First-principles data

crystal & symmetry & case & method & remark & result \\
\hline
half-Heusler DyPtBi & - & - & RPBE+U & - & density of states within about 0.2 eV of the Fermi level 2.581 states/eV per atom; mean Fermi velocity 0.479 10⁵ m/s; spin polarisation near the Fermi level -93.82 %; largest spin moment on one atom 4.794 μB \\
SrAl$_2$Si$_2$ & P$\bar{3}$m1 & at 2 GPa & DFT-PBEsol & - & density of states within about 0.2 eV of the Fermi level 0.153 states/eV per atom \\
ordered Al$_2$Se$_{1.5}$Te$_{1.5}$ & P2/m & +1.5% biaxial strain in the (001) plane & r2SCAN+rVV10 & - & density of states within about 0.2 eV of the Fermi level 0.112 states/eV per atom \\
β-LiAg & Pm$\bar{3}$m & -1% uniaxial strain along [110] & DFT-PBE & - & density of states within about 0.2 eV of the Fermi level 0.294 states/eV per atom \\
NiCdSb3 & I4mm & on the lattice of PtCdSb3 & DFT-r2SCAN & doubtful & density of states within about 0.2 eV of the Fermi level 0.562 states/eV per atom \\
ordered Ni$_2$Ge$_{0.5}$Si$_{0.5}$ & P$\bar{6}$m2 & - & LDA (VWN) & - & density of states within about 0.2 eV of the Fermi level 0.589 states/eV per atom \\
PtNi$_3$Ga$_4$ & R3 & - & DFT-PBE & - & density of states within about 0.2 eV of the Fermi level 0.326 states/eV per atom \\
FeCrO$_4$ & - & two-dimensional crystal, -1.5% uniaxial strain in its plane, at right angles to a shortest lattice vector & PBE+U & - & density of states within about 0.2 eV of the Fermi level 0.111 states/eV per atom; spin polarisation near the Fermi level 100 %; largest spin moment on one atom 3.428 μB \\
PtWS$_2$Te$_2$ & P3m1 & - & DFT (LDA) & - & density of states within about 0.2 eV of the Fermi level 0.505 states/eV per atom \\
VWN$_2$ & P$\bar{3}$m1 & on the lattice of CrWN2 & DFT-PBEsol & - & density of states within about 0.2 eV of the Fermi level 0.462 states/eV per atom; mean Fermi velocity 5.204 10⁵ m/s \\
Pt$_2$Pd$_3$Ge$_2$Sn$_3$ & P3m1 & at 2 GPa & DFT-r2SCAN & - & density of states within about 0.2 eV of the Fermi level 0.443 states/eV per atom \\
Hf$_4$TiC$_2$N$_3$ & R3m & -0.75% uniaxial strain along [0001] & rSCAN & - & density of states within about 0.2 eV of the Fermi level 0.243 states/eV per atom \\
Heusler Ni2VSn & Fm-3m & - & DFT-PBEsol & doubtful & density of states within about 0.2 eV of the Fermi level 1.059 states/eV per atom; largest spin moment on one atom 0.001 μB; spin polarisation near the Fermi level 47.77 % \\
TiNiCuGa & P4mm & - & AM05 & - & density of states within about 0.2 eV of the Fermi level 0.558 states/eV per atom; mean Fermi velocity 3.352 10⁵ m/s \\
ZrCSi & Fdd2 & at 1.5 GPa & AM05 & - & density of states within about 0.2 eV of the Fermi level 0.305 states/eV per atom \\
TiWO5 & Amm2 & - & RPBE & - & density of states within about 0.2 eV of the Fermi level 0.080 states/eV per atom \\
L12 Pt$_3$Sn & - & at 6 GPa & DFT-PBE & - & density of states within about 0.2 eV of the Fermi level 0.294 states/eV per atom; mean Fermi velocity 3.113 10⁵ m/s \\
AsSb$_3$ & Cm & +1% biaxial strain in the (100) plane & DFT (LDA) & doubtful & density of states within about 0.2 eV of the Fermi level 0.113 states/eV per atom \\
rocksalt ZrN & - & - & rev-vdW-DF2 & - & density of states within about 0.2 eV of the Fermi level 0.335 states/eV per atom; mean Fermi velocity 10.16 10⁵ m/s \\
Mo$_2$CoS$_4$ & C2/m & - & GFN1-xTB (tight binding) & - & density of states within about 0.2 eV of the Fermi level 0.737 states/eV per atom \\
Ti$_3$Hf$_2$C$_2$N$_3$ & I4/mmm & +1.6% biaxial strain in the (001) plane & LAK & - & density of states within about 0.2 eV of the Fermi level 0.356 states/eV per atom; energy relative to the unstrained cell 9.160 meV/atom; mean in-plane stress, positive in tension 8.561 GPa \\
MoReSe$_4$ & - & two-dimensional crystal, -0.75% biaxial strain in its plane & DFT-r2SCAN & - & density of states within about 0.2 eV of the Fermi level 0.386 states/eV per atom \\
TaTi3Si4 & Pmmm & -2% uniaxial strain along [001] & DFT-PBE & - & density of states within about 0.2 eV of the Fermi level 0.598 states/eV per atom \\
Ta6C2N & P312 & +1.5% biaxial strain in the (0001) plane & optB86b-vdW & - & density of states within about 0.2 eV of the Fermi level 0.337 states/eV per atom \\
CdSnCu$_2$O$_4$ & Imm2 & - & DFT-PBEsol & not the ground state & density of states within about 0.2 eV of the Fermi level 0.371 states/eV per atom; spin polarisation near the Fermi level -16.02 %; largest spin moment on one atom 0.411 μB \\
PbTi$_2$HfO$_6$ & P4/mmm & - & LAK & - & density of states within about 0.2 eV of the Fermi level 0.286 states/eV per atom \\
AgGaSeTe & Cm & -2.4% uniaxial strain along [001], other dimensions held & DFT-PBEsol & - & density of states within about 0.2 eV of the Fermi level 0.419 states/eV per atom; mean Fermi velocity 7.026 10⁵ m/s; energy relative to the unstrained cell 3.273 meV/atom; uniaxial stress, positive in tension -1.755 GPa \\
WMo$_2$ & Fmmm & +0.75% biaxial strain in the (001) plane & RPBE & - & density of states within about 0.2 eV of the Fermi level 0.550 states/eV per atom; mean Fermi velocity 7.449 10⁵ m/s \\
VWO$_5$ & I4mm & - & LAK & - & density of states within about 0.2 eV of the Fermi level 0.321 states/eV per atom \\
NbN & P6$_3$mc & - & optB86b-vdW & - & density of states within about 0.2 eV of the Fermi level 0.294 states/eV per atom; mean Fermi velocity 3.044 10⁵ m/s; energy relative to the P63/mmc (form 1) structure 245.1 meV/atom \\
Co2NiCu2 & Imm2 & - & DFT-PBEsol & - & density of states within about 0.2 eV of the Fermi level 1.075 states/eV per atom; spin polarisation near the Fermi level -69.08 %; largest spin moment on one atom 1.622 μB \\
La$_2$Ti$_3$AuSi$_4$ & P$\bar{4}$m2 & on the lattice of La2Mn3AuSi4 & DFT (LDA) & doubtful & density of states within about 0.2 eV of the Fermi level 0.804 states/eV per atom \\